First-principles data

LDA predicts that Cs2SeBr6 [Fm-3m, No. 225] (remark: doubtful: it includes the strain energy of another functional's geometry) has a heat of formation of -1.28 eV/atom.